[DFT-PBE] Re₃B in Cmcm, No. 63, pressure: 8 GPa: first-shell Re bond distance (max.) = 2.234 Å, relative volume change = -2.051 %
[PBE+D3(BJ)] Mo₃ReS₈ in Imm2, No. 44, -1% biaxial strain parallel to (010): first-shell Re bond distance (max.) = 2.401 Å, ε_⊥ (normal to the (010) plane) = 0.441 %